At the r2SCAN+D4 level, tetragonal Pt5AlI2(001) (I4/mmm, #139) shows a surface energy of 0.2 J/m². According to r²SCAN, monoclinic Mg6Pd3Sn(11-1) (C2/c, #15) has a work function φ of 4.0 eV. According to r²SCAN, tetragonal Mg2Ga4Al(101) (I4/mmm, #139) has a work function φ of 4.3 eV. At the r2SCAN+U level, rhombohedral FeCrO3(01-12) (R32, #155) shows an ionization potential (IP) of 5.5 eV.